DFT results

Calculations on Al3GaO6 in Cm with PBE+D3(BJ) (remark: doubtful: it includes the strain energy of another functional's geometry) yield a heat of formation of -2.75 eV/atom.